Q: What does r2SCAN meta-GGA give for an O atom (bonded to 1 In and 2 Ga; 3.14 Å from the defect) at interstitial H (charge +1; as a hydroxyl; nearest metals In at 2.6 Å, In at 2.7 Å, Ga at 3.0 Å, Ga at 3.1 Å and Zn at 3.1 Å) in a-InGaZnO4 at a low density of 5.24 g/cm³ (remark: not checked against measurements; a learned potential made the glass; without the cell's charged background, about 0.2 eV higher per unit of positive charge; with the core hole its sign may differ)?
A: The initial-state O 1s core-level shift (CLS) from the mean O binding energy in the defect-free film is -0.12 eV and the initial-state O 1s core-level binding energy shift relative to the same atom in the defect-free structure is -0.13 eV.